First-principles data

r2SCAN+U run on La4Ni3FeO12 [P-1] finished: ρλ figure of merit along the worst transport axis = 38.3 ×10⁻¹⁶ Ω m², spin polarization P of the electric current = 100 %
DFT-r2SCAN run on CeAcSbO2 [I4mm] finished: ρλ figure of merit along the worst transport axis = 620 ×10⁻¹⁶ Ω m²
DFT-r2SCAN run on CrNiPdPt [I-4m2] finished: ρλ figure of merit along the worst transport axis = 17.7 ×10⁻¹⁶ Ω m²
DFT-r2SCAN run on Ni7Sn2SiP2 [I4/mmm] finished: ρλ figure of merit along the worst transport axis = 76.4 ×10⁻¹⁶ Ω m²
DFT-r2SCAN run on Ca2Pd5Ge2 [P4/mmm] finished: ρλ figure of merit along the worst transport axis = 15.2 ×10⁻¹⁶ Ω m²
DFT-r2SCAN run on Ca4AgCd3 [R-3m] finished: ρλ figure of merit along the worst transport axis = 14.6 ×10⁻¹⁶ Ω m²
DFT-r2SCAN run on Hf4MnIr3 [I4/mmm] finished: ρλ figure of merit along the worst transport axis = 19.7 ×10⁻¹⁶ Ω m²
DFT-r2SCAN run on SrIrZn2Ga [P4/mmm] finished: ρλ figure of merit along the worst transport axis = 34.9 ×10⁻¹⁶ Ω m²
DFT-r2SCAN run on CaAgZn [C2/m] finished: ρλ figure of merit along the worst transport axis = 17.1 ×10⁻¹⁶ Ω m²
r2SCAN+rVV10 run on Ag2InSnTe4 [I-42m] finished: ρλ figure of merit along the worst transport axis = 118 ×10⁻¹⁶ Ω m²
DFT-r2SCAN run on Ca2Ru2C3 [P2_1/c] finished: ρλ figure of merit along the worst transport axis = 45.9 ×10⁻¹⁶ Ω m²
DFT-r2SCAN run on Y2Ni6Ga [C2/m] finished: ρλ figure of merit along the worst transport axis = 22.4 ×10⁻¹⁶ Ω m²
DFT-r2SCAN run on Y2Au15In2 [R-3m] finished: ρλ figure of merit along the worst transport axis = 20.3 ×10⁻¹⁶ Ω m²
DFT-r2SCAN run on Mg5Pt6Zn [Cmmm] finished: ρλ figure of merit along the worst transport axis = 15.4 ×10⁻¹⁶ Ω m²
DFT-r2SCAN run on Ho3Pt2Ga9 [Immm] finished: ρλ figure of merit along the worst transport axis = 35.0 ×10⁻¹⁶ Ω m²
DFT-r2SCAN run on Hf2ZrIn [P4/mmm] finished: ρλ figure of merit along the worst transport axis = 14.7 ×10⁻¹⁶ Ω m²
DFT-r2SCAN run on Ti2MoMn3 [P4/mmm] finished: ρλ figure of merit along the worst transport axis = 15.5 ×10⁻¹⁶ Ω m², spin polarization P of the electric current = -18 %
r2SCAN+rVV10 run on TbSb2 [Cmce] finished: ρλ figure of merit along the worst transport axis = 151 ×10⁻¹⁶ Ω m²
DFT-r2SCAN run on Ir [R-3m] finished: ρλ figure of merit along the worst transport axis = 5.67 ×10⁻¹⁶ Ω m²
DFT-r2SCAN run on BaAu2Zn9 [I41/amd] finished: ρλ figure of merit along the worst transport axis = 32.8 ×10⁻¹⁶ Ω m²
DFT-r2SCAN run on Co3Ni2Ga3 [Pm] finished: ρλ figure of merit along the worst transport axis = 14.0 ×10⁻¹⁶ Ω m², spin polarization P of the electric current = 79 %
DFT-r2SCAN run on La6NiAu2N [P21/c] finished: ρλ figure of merit along the worst transport axis = 49.6 ×10⁻¹⁶ Ω m²
DFT-r2SCAN run on UTaB4 [P6/mmm] finished: ρλ figure of merit along the worst transport axis = 35.6 ×10⁻¹⁶ Ω m²
DFT-r2SCAN run on Sc2HfCu3 [Cmmm] finished: ρλ figure of merit along the worst transport axis = 11.3 ×10⁻¹⁶ Ω m²